At the RPA@r²SCAN level, carbon dioxide phase III shows an energy relative to the P42/mnm structure of 11.12 meV/atom.
At the Tersoff (force field) level, wurtzite beryllium monoxide (space group P6_3mc) shows an energy relative to the P42/mnm structure of -162.8 meV/atom.